According to DD-RSH-CAM, the point defect Hᵢ in La₂O₅Zn₂ [Pnma, #62] has a transition level above valence band (+1/-1) of 3.03 eV and a transition level below conduction band (+1/-1) of 1.69 eV.
According to DFT-r2SCAN, an Al₈Fe₃(10-1) slab [C2/c, #15] (outermost layer 2 Al, subsurface Al) has a moment within spheres of topmost atoms (Fe) of 1.23 μB.
At the DFT-HSE06 level, the point defect Mo_As in AsKLi₂Se₄ [I-42m, #121] (remark: further charges may be stable) shows a transition level above valence band (+1/0) of 0.99 eV and a transition level below conduction band (+1/0) of 0.81 eV.
At the DFT-HSE06 level, a sulvanite-type copper vanadium selenide(111) slab (outermost layer V, subsurface 3 Se, from the bulk band edges) shows an electron affinity of 2.74 eV.
According to DFT-HSE06, a RuSi₂(001) slab [Cmce, #64] (outermost layer Ru, subsurface 2 Si, from the bulk band edges) has an electron affinity of 3.64 eV.
At the DD-RSH-CAM level, the point defect Vac_S in Ba₃Cs₂Cu₂S₁₀Sb₂ [C2/m, #12] (site 8j at 0.06 0.14 0.74) (remark: further charges may be stable; From another starting structure this defect rearranged the whole cell, so a lower form exists, its energies are upper limits, and its levels may be wrong) shows a transition level above valence band (+1/0) of 0.99 eV and a transition level below conduction band (+1/0) of 2.10 eV.
According to r2SCAN+rVV10, the (110) surface of C4H8CuN4O8 [C2/c] (ending in O over H, from the bulk band edges) has an electron affinity of 5.28 eV.
According to r2SCAN+rVV10, PSeS3 [P21/c] has a layer thickness between outermost nuclei of 4.12 Å, a layer spacing in the crystal of 5.72 Å and a shortest contact between layers of 3.49 Å.
At the DFT-HSE06 level, an α-zinc sulfate(110) slab (outermost layer O, subsurface O, from the bulk band edges) shows an electron affinity of 3.14 eV.
At the r2SCAN+rVV10 level, a BaPdTe(10-12) slab [P6₃/mmc, #194] (outermost layer PdTe, subsurface 2 Ba, from the bulk band edges) shows an ionization energy of 2.92 eV.
According to DD-RSH-CAM, O vacancy in yavapaiite-type BaGe(PO4)2 [C2/m] (site 4i at 0.32 0 0.88) (remark: further charges may be stable) has a transition level above valence band (+2/0) of 4.71 eV and a transition level below conduction band (+2/0) of 4.39 eV.
At the DFT-r2SCAN level, the (0001) surface of Co3N [P6322] (ending in half a plane of N over 3 Co) shows a surface energy of 1.82 J/m².